When Te-In-In-Se-Se-In-In-Te (bottom to top) In2SeTe bilayer of GaSe-type layers in AbbA BccB stacking (sites lettered from the bottom, anions in capitals) is calculated with rev-vdW-DF2 with spin-orbit coupling (remark: not checked against measurements), the calculated band gap is 0.6 eV.

We ran HISS on one Cl atom replacing one O atom in amorphous In-Ga-Zn oxide (In:Ga:Zn atomic ratio 4:2:3) (at an O site originally bonded to In at 2.10 Å, In at 2.11 Å, In at 2.18 Å, Fermi level at the conduction band minimum, against ½Cl2 and ½O2) (remark: a learned potential made the glass; not checked against measurements; one site in one model; may include the glass's own relaxation; includes a lasting rearrangement of the glass) and found that its formation energy (charge +1) is 0.87 eV.

We ran rev-vdW-DF2 on the reaction Rh(CH2CHCH2)3* + O* → Rh(CH2CHCH2)2* + CH2CHCH2O* on Rh(111) (remark: this method puts whole depositions too far uphill) and found that its reaction energy (each species adsorbed separately) is -1.26 eV.

We ran r2SCAN on an O atom (bonded to 3 In; 3.39 Å from the defect) at interstitial H (charge -1; as a hydroxyl; nearest metals In at 2.6 Å, In at 2.6 Å, In at 2.7 Å, Ga at 3.1 Å and In at 3.1 Å) in amorphous In-Ga-Zn oxide (In:Ga:Zn = 4:1:1) (remark: such values missed their lab check; a learned potential made the glass; metals trap two of the electrons, and in HSE06 such forms are almost never as stable as charge +1; includes a lasting rearrangement of the glass) and found that its quadrupole coupling C_Q of ¹⁷O is 4.94 MHz and its field-gradient asymmetry η is 0.76.

We ran PBEsol ΔSCF on r2SCAN geometries on Ta on W's site next to a vacancy of Se in 2H-WSe2 (P63/mmc) (2H polytype, at the measured lattice, charge -1, atom: Ta with 5 Se at 2.54 to 2.57 Å and 2 W at 3.09 Å, part of the defect) (remark: such values missed their lab check, which had only other elements; the frozen core may make Ta's shifts 10 to 20% too large) and found that its core-level Ta 4f binding-energy shift (relative to Ta on W's site at charge -1) is 0.09 eV.

We ran HSE06 on r2SCAN geometries on an In atom (bonded to 5 O; 3.06 Å from the defect) at interstitial H (charge -1; as H on metal; nearest metals Zn at 1.7 Å, Zn at 1.7 Å, Zn at 2.1 Å, Zn at 2.6 Å and In at 3.1 Å) in In-Zn-O in the amorphous phase (In:Zn at. ratio 1:5) (remark: such values missed their lab check, which had only other elements; a learned potential made the glass; usually not the lowest form at this charge) and found that its quadrupole coupling C_Q of ¹¹⁵In is -268 MHz.

When chromium incorporated on the lanthanum sublattice (Cr_La) in hexagonal La2O3 (charge 0, spin 3/2, about Cs symmetry, nucleus: La with 7 O at 2.36 to 2.80 Å, 3.97 Å from the atom with the most spin, mean of 2 alike) is calculated with r2SCAN on HSE06 geometries, the net spin on the atom (in its Voronoi cell) is 0.007 electrons.

We ran r2SCAN on osmium hopping between interstitial positions in HfC (Fm-3m) and found that its Bader charge of Os (in the lowest state) is 0.10 e, its magnetic moment of Os (in the lowest state) is 0 μB, its relaxation volume (in the lowest state) is 26.7 Å³, its shortest Os-C distance (in the lowest state) is 1.95 Å and its shortest Os-Hf distance (in the lowest state) is 2.23 Å.

When a shorted capacitor of polar (Pca21) HfO2 (001) between W(110) electrodes (8 cation planes thick, bcc W strained to fit the film, abrupt single-domain model, polarization counted from cubic fluorite, with 1/2 O added and 1/2 H added for each outermost cation at its top interface, polarized toward the top interface, at the interface that the polarization points away from) is calculated with r2SCAN+rVV10 (remark: not checked against measurements), the areal density of contacts from the film's O to the electrode's W is 19.1 per nm², the shortest length of contacts from the film's O to the electrode's W is 2.06 Å, the mean length of contacts from the film's O to the electrode's W is 2.18 Å, the areal density of contacts from the film's Hf to the electrode's W is 28.0 per nm², the shortest length of contacts from the film's Hf to the electrode's W is 2.92 Å and the mean length of contacts from the film's Hf to the electrode's W is 3.43 Å.

We ran optB88-vdW//rev-vdW-DF2 on the reaction Ru(chd)(CO)3* → Ru(CO)3* + chd* on Al-terminated RuAl(100) precovered with 16.1 H per nm² (1.61 nm² cell, chd: 1,3-cyclohexadiene) (remark: the same calculation in rev-vdW-DF2 missed its lab check on clean surfaces' barriers; a lower path may have been missed; only an estimate, as no saddle converged) and found that its activation barrier from the adsorbed reactant is 1.17 eV and its energy of the transition state relative to the gas-phase reactant is -1.08 eV.

We ran PBEsol on HSE06 geometries on the chlorine–scandium complex (Cl_O–Sc_Zr) in baddeleyite (ZrO2) (charge +1, spin 1/2, on the O site with 3 Zr at a mean 2.09 Å, about C1 symmetry, nucleus: O with 3 Zr at 2.04 to 2.17 Å, 2.65 Å from the atom with the most spin) (remark: this charge is never the stable one) and found that its isotropic ¹⁷O hyperfine coupling a is -6.37 MHz, its axial ¹⁷O hyperfine coupling b (A∥ = a + 2b) is -13.0 MHz, its quadrupole coupling eQVzz/h of ¹⁷O is -1.26 MHz and its net spin on the atom (in its Voronoi cell) is 0.083 electrons.

When the etch step (*O)3Si(CH3) + HF(g) → (*O)2SiF(CH3) + *OH (HF breaking the Si-O back bond) on α-cristobalite SiO2(101) with 4.9 Si-CH3 per nm² (1.63 nm² cell) is calculated with HSE06-D3(BJ)//r2SCAN+rVV10 (remark: r2SCAN+rVV10 missed its lab check on barriers; a higher saddle may lie on the way; the saddle covers only a later part of the step; the saddle covers only part of the step), the reverse barrier is 0.35 eV.

When the reaction InMe2* → InMe* + Me* (further dissociation; following InMe3 → InMe2* + Me*; the grafted In is bonded to two O of the surface) on bare HfO2(-111) (monoclinic) (1.31 nm² cell) is calculated with transition-state theory on HSE06-D3(BJ)//r2SCAN+rVV10 (remark: not checked against measurements), the log10 of the rate constant of crossing the barrier in s⁻¹ (100 °C) is -4.2, the log10 of the rate constant of crossing the barrier in s⁻¹ (200 °C) is -0.9, the log10 of the rate constant of crossing the barrier in s⁻¹ (300 °C) is 1.3 and the log10 of the rate constant of crossing the barrier in s⁻¹ (400 °C) is 2.9.

When MoO2Cl2(ads) on Cl-precovered Mo(321) with an Cl areal density of 7.2 × 10^14 cm⁻² (1.11 nm² cell) is calculated with RPBE//rev-vdW-DF2 (remark: the same calculation in rev-vdW-DF2 missed its lab check on clean surfaces; the layer rearranges into a higher form than its reference, and a lower one may exist), the adsorption energy (negative if bound) is -0.41 eV.

When vacancy-assisted tin migration in Ru2Al3 (I4/mmm) (starting from Sn on Ru's site and a vacancy of Ru, whose lowest pair has Sn moved to Al's site) is calculated with PBEsol on r2SCAN geometries (remark: the same calculation in r2SCAN missed its lab check; an upper bound), the activation energy of diffusion at a fixed vacancy concentration is 3.01 eV.

When the reaction AlCl3(g) → AlCl2* + Cl* (dissociative adsorption; the two halves go to the two atoms of one dimer) at whichever two nearby dimer atoms give the lowest path (bare Si and bare Si) on Si (001) 2x1 (clean surface) (2.36 nm² cell) is calculated with r2SCAN+rVV10 (remark: its k-points omit Γ, so the gap may be too wide), the calculated gap of the thin slab with its surface states (before the step) is 0.58 eV and the calculated gap of the thin slab with its surface states (with the products adsorbed) is 0.64 eV.